Computed values

lead zirconate titanate 50/50 (No. 160), Rh substitutional on Pb, Wyckoff 3a site, 9-fold coordinated by O, mean neighbour distance 2.77 Å; DFT (r2SCAN); nearest-neighbor Rh-O distance (charge state +4) 1.89 Å; off-centre displacement of the Rh atom at charge +4 1.69 Å; nearest-neighbor Rh-O distance (charge state +2) 1.93 Å; off-centre displacement of the Rh atom at charge +2 1.17 Å; nearest-neighbor Rh-O distance (charge state +1) 1.93 Å; off-centre displacement of the Rh atom at charge +1 0.86 Å
MgAl2O4 spinel (Fd-3m), Rh on Mg's site; DD-RSH-CAM; nearest-neighbor Rh-O distance (charge state 0) 2.06 Å; off-centre displacement of the Rh atom at charge 0 0.00 Å; nearest-neighbor Rh-O distance (charge state -1) 2.12 Å; off-centre displacement of the Rh atom at charge -1 0.09 Å; nearest-neighbor Rh-O distance (charge state -3) 1.94 Å; off-centre displacement of the Rh atom at charge -3 0.83 Å
ZrSiO4 (I41/amd), Rh on Si's site; DD-RSH-CAM; nearest-neighbor Rh-O distance (charge state +2) 1.74 Å; off-centre displacement of the Rh atom at charge +2 0.42 Å; nearest-neighbor Rh-O distance (charge state +1) 1.77 Å; off-centre displacement of the Rh atom at charge +1 0.00 Å; nearest-neighbor Rh-O distance (charge state 0) 1.83 Å; off-centre displacement of the Rh atom at charge 0 0.01 Å
rhombohedral barium metatitanate, Rh substitutional on Ba; DFT (r2SCAN); nearest-neighbor Rh-O distance (charge state -1) 2.06 Å; off-centre displacement of the Rh atom at charge -1 1.60 Å